First-principles data

## C2 Co3 In2 Ni3 (P4̄m2)
PET-OMat-S (machine-learned potential) results
remark: without LO-TO splitting
maximum zone-center phonon frequency (no LO-TO splitting): 649 cm-1